Computed values

Calculations on double perovskite Ca2ScTaO6 with DFT (PBE) yield a density of 5.36 g/cm³, an energy above competing phases of -22 meV/atom and a cohesive energy of 6.69 eV/atom.

Calculations on orthorhombic YScPt2 intermetallic (Pmn21) (pair: Sc Y) with a learned potential yield a cost of the cheapest exchange of two atoms by a learned potential, in cells that it relaxed and DFT didn't of 0.26 eV and a height of the lowest other order in the smallest cells, or in any if it lies clearly below the crystal, by a learned potential, in cells that it relaxed and DFT didn't of 14 meV per atom.

With r2SCAN meta-GGA, we obtain for orthorhombic lanthanum tungsten nitride LaWN3 (C2221) a formation energy of -0.97 eV/atom.

Calculations on tetragonal indium osmium oxide InOsO4 (I41md) with r2SCAN meta-GGA yield a magnetic moment of 0.00 μB/atom.

With r2SCAN meta-GGA, we obtain for cubic rubidium nickel chloride Rb2NiCl6 (Fm-3m) an electronic permittivity by r2SCAN of 4.18.

With r2SCAN meta-GGA, we obtain for Cs2LiYBr6 (Fm-3m) an electronic permittivity by r2SCAN of 3.17.

Calculations on TlBi2O4Br (P4/mmm) with r2SCAN+rVV10 yield a formation energy of -1.20 eV/atom.

Calculations on orthorhombic Ca2PN3 (Cmce) with the Wannier-Mott model (on r2SCAN's masses and permittivity) (remark: by the Wannier-Mott model) yield a calculated binding energy of the exciton that the optical gap counts of 0.20 eV.